Calculated properties

With LAK on r²SCAN geometries, we obtain for a metal with a share of the trapped electrons at an O vacancy holding one H (charge -1; with two electrons trapped on metals) in a-InGaZnO4 at a low density of 4.75 g/cm³ (remark: such values missed their lab check; a learned potential made the glass; some sites may ionize in a larger cell; most sites are probably less stable than at charge +1) a magnitude of the ⁶⁷Zn quadrupole coupling constant C_Q, averaged over 4 sites where the metal is Zn of 27.1 MHz, a smallest absolute ⁶⁷Zn quadrupole coupling constant C_Q among 4 sites occupied by Zn of 12.2 MHz, a greatest magnitude of C_Q = e²qQ/h for ⁶⁷Zn among 4 sites where the species is Zn of 47.6 MHz and a variability (1 SD) in the magnitude of the ⁶⁷Zn QCC (C_Q) across 4 Zn-occupied sites of 17.1 MHz.